With HSE06 hybrid DFT, we obtain for a (100)-oriented surface of CoPt₂Ni (space group I4/mmm, tetragonal) (5.7 Å thick film) (remark: doubtful: it includes the strain energy of another functional's geometry) an E_surf of 1.98 J m⁻².
Calculations on Sn₄Hg₂S₃Te₃ (space group Pm, monoclinic) with HSE06 hybrid DFT yield a strong-absorption onset (α = 10 μm⁻¹) of 1.587 eV, an optical reflectivity at a wavelength of 589 nm of 47.86 %, a 589 nm refractive index of 4.456, an absorption index k at 589 nm of 2.103, a 193 nm refractive index of 1.321 and an absorption index k at 193 nm of 1.792.
With HISS, we obtain for Mn₂FeB₂ (space group P4/mbm, tetragonal) a DOS near EF (about ±0.2 eV) of 0.296 states/eV per atom, a spin polarisation in the vicinity of the Fermi level of -19.57 % and a maximum spin magnetic moment on a single atom of 3.171 μB.
With HSE06 hybrid DFT, we obtain for the (11-20) surface of Ba2PI (space group R-3m) (7.0 Å film) a computed electronic band gap of 1.26 eV.